{"formula": "Al4Sb2O9", "sg": "P-3", "xc": "r²SCAN", "volume [Å³/atom]": 12.7}
{"formula": "BeCuP", "sg": "F-43m", "xc": "LAK", "formation energy [eV/atom]": -0.11}
{"formula": "CdCs2O2", "sg": "Ibam", "xc": "HSE", "theoretical band gap [eV]": 2.89}
{"formula": "PdCa2H5", "sg": "Cmmm", "xc": "r2SCAN+rVV10", "net magnetic moment [μB/atom]": 0.00}
{"formula": "Ga2AuMg6", "sg": "P-62c", "xc": "r²SCAN", "width of the hyperbolic range of photon energy [eV]": 0.00, "chroma C*": 1, "lightness L*": 91, "redness a*": 1, "yellowness b*": 1, "least plasma energy over polarisations [eV]": 4.45}
{"formula": "Cu3KSe2", "sg": "P-3m1", "xc": "r²SCAN", "theoretical band gap [eV]": 1.32}
{"formula": "Ga2Sr", "sg": "Imma", "xc": "r²SCAN", "net magnetic moment [μB/atom]": 0.00}
{"formula": "SmKO2", "sg": "R-3m", "measured": "density = 5.45 g/cm³ (α-NaFeO2 type, X-ray density)", "xc": "r²SCAN", "density [g/cm³]": 5.38, "energy above competing phases [meV/atom]": -130}